Simulation summary

compound	space group	case	theory	remark	result
dipolar dissociation (DD) channel e⁻ + SCl2 → Cl⁻ + [SCl]⁺ + e⁻ (gas phase)	-	-	PBE0-D3(BJ)//ωB97X-D3(BJ)	not checked against measurements	0 K thermochemical limit for the reaction 8.61 eV
WSi2	I4/mmm	Pt migration by the vacancy mechanism, on Si's site, paired with a vacancy of Si	optB86b-vdW on r2SCAN geometries	the same calculation in r2SCAN missed its lab check; may not be converged with the cell's size	Ea for diffusion at constant cv 0.60 eV
amorphous Al2O3 film surface with an areal OH density of 7.2/nm²	-	reaction O-[C4H12NSi]* + AlMe3 → O-AlMe2* + [C4H12NSi]Me (AlMe3 = trimethylaluminium) at a full inhibitor layer of bis(dimethylamino)dimethylsilane (bound by SiMe2(NMe2)2 + H* → SiC4H12N* + C2H7N; 1.8 per nm²), less one molecule per cell,, 1.11 nm² cell	HSE06-D3(BJ)//r2SCAN+rVV10	not checked against measurements; from a constrained structure, not a true saddle; one patch of a glass that a learned potential made; other bonds change too; the slab has a lower form	ΔE‡ relative to the separated reactants -0.42 eV; activation energy from the adsorbed state 1.42 eV
low-density non-crystalline InGaZnO4 (mass density 5.53 g/cm³)	-	12 non-hydroxyl O atoms (those within 4 Å of the defect) at interstitial H (charge +1; as a hydroxyl; nearest metals Ga at 2.4 Å, In at 2.7 Å, Ga at 2.8 Å, Zn at 2.9 Å and Ga at 2.9 Å)	r2SCAN	not checked against measurements; a learned potential made the glass; without the cell's charged background, about 0.2 eV higher per unit of positive charge	average initial-state O 1s BE shift vs. the same atoms in the defect-free cell 0.10 eV
a-InGaZnO (In:Ga:Zn = 5:1:3)	-	O atom (bonded to 3 In and 1 Zn; to 2 In and 1 Zn without the defect; 3.39 Å from the defect) at interstitial H (charge -1; as a hydroxyl; nearest metals Ga at 2.4 Å, Ga at 2.6 Å, Zn at 2.6 Å, In at 2.7 Å and In at 2.8 Å)	r2SCAN	such values missed their lab check; a learned potential made the glass; it may ionize in a larger cell; metals trap two of the electrons, and in HSE06 such forms are almost never as stable as charge +1; includes a lasting rearrangement of the glass	oxygen-17 quadrupolar coupling C_Q -2.41 MHz; quadrupolar asymmetry parameter ηQ 0.75
α-cristobalite SiO2(101) slab bearing 4.9 single silanols (≡Si-OH) per square nanometer of surface	-	band of the bend of CH bonded to two C (mixed with the C-C stretch of CH bonded to two C; the highest in wavenumber of 7 such; one mode per cell) at the reacting site after the step O-H* + SiPh(OMe)3 → O-SiPh(OMe)2* + MeOH, 1.6 nm² cell	rev-vdW-DF2	such values missed their lab check in r2SCAN+rVV10; the product may have lower forms	ν̃_harm 1421 cm⁻¹
SiFI2(a) → SiI2(a) + F(a) step on the C49-TiSi2(021) slab terminated by Si (bulk cell with a < c < b)	-	-	harmonic transition-state theory on rev-vdW-DF2	this method missed its lab check on barriers; an adsorbate has partly split; the surface itself rearranges; only an estimate, as no saddle converged	log10 of the reverse reaction rate per site in s⁻¹ at unit coverages and 300 °C 5.0
Ca3Ni4Ga4	I-43m	r2SCAN structure	r2SCAN + SOC	-	mean Fermi velocity vF 3.89 ×10⁵ m/s
F-terminated Si(100)-(2×1), one F per dimer atom	-	etch step (*Si)SiF3 + *Si-F → *Si + *Si + SiF4(g) (SiF4 leaving, with a neighbour's F; once the site has reacted with 2 F2), 1.18 nm² cell	transition-state theory on HSE06-D3(BJ)//r2SCAN+rVV10 with a ωB97M-V cluster correction	r2SCAN+rVV10 missed its lab check on barriers	log10 k for crossing the barrier at 25 °C (k in s⁻¹) -12.4; log10 k for crossing the barrier at 250 °C (k in s⁻¹) -1.2; log10 k for crossing the barrier at 600 °C (k in s⁻¹) 4.7
4H-SiC	-	substitutional Er on the C site, on the 2a site with 4 Si neighbours at a mean 1.89 Å	r2SCAN with HSE06 band edges	the host's gap may be too narrow; this method missed its lab check; 4f levels left out	(+2/+1) charge transition level above the VBM 2.09 eV; (+2/+1) charge transition level below the CBM 1.05 eV; (+1/-1) charge transition level above the VBM 2.61 eV; (+1/-1) charge transition level below the CBM 0.53 eV
gas-phase dissociative electron attachment e⁻ + GaMe(OH)2 → Ga(OH)2 + CH3⁻	-	-	CCSD(T)//ωB97X-D3(BJ)	not checked against measurements	0 K thermochemical limit for the reaction 3.24 eV
zinc-blende CdS	F-43m	As on Cd's site	HSE06 + a hydrogenic model with r2SCAN's band mass	-	(+1/0) charge transition level above the VBM 2.08 eV; (+1/0) charge transition level below the CBM 0.03 eV
elementary step CH3CH2CH2* + * → CH3CHCH2* + H* on Mo(321)	-	-	harmonic transition-state theory on RPBE//rev-vdW-DF2	-	log10 k_fwd (s⁻¹) at 200 °C 12.1; log10 k_fwd (s⁻¹) at 300 °C 12.3; log10 k_fwd (s⁻¹) at 400 °C 12.4; log10 of the reverse reaction rate per site in s⁻¹ at unit coverages and 300 °C 9.3
a-InGaZnO (In:Ga:Zn = 2:2:1)	-	In atom (bonded to 5 O; 2.74 Å from the defect) at interstitial H (charge +1; as a hydroxyl; nearest metals Ga at 2.5 Å, In at 2.7 Å, Ga at 2.8 Å, Zn at 2.8 Å and In at 2.9 Å)	r2SCAN	such values missed their lab check, which had only other elements; a learned potential made the glass; the sign means little, as η is near 1	¹¹⁵In quadrupolar coupling constant C_Q 264 MHz; quadrupolar asymmetry parameter ηQ 0.92
CO adlayer on the Ni/Si-terminated NiSi(010) surface (b < a < c)	-	1.16 nm² cell	rev-vdW-DF2	-	electron work function at a surface coverage of 12.1 nm⁻² 6.00 eV; q_Bader per adsorbate (average, 12.1 nm⁻²) -0.41 e; electron work function at a surface coverage of 13.9 nm⁻² 6.37 eV; q_Bader per adsorbate (average, 13.9 nm⁻²) -0.43 e
Ni(CH2CHCH) adsorbed on Ni-terminated δ-Ni2Si(100) (axes b < a < c)	-	-	rev-vdW-DF2	-	smallest bond length between Ni of the adsorbate and Si of the surface 2.25 Å; shortest Ni_ads–Ni_surf distance 2.51 Å; smallest bond length between C of the adsorbate and Ni of the surface 1.95 Å; smallest bond length between C of the adsorbate and Si of the surface 2.23 Å; smallest bond length between H of the adsorbate and Ni of the surface 1.75 Å; r_max(Ni–C), adsorbate-internal bonds 2.21 Å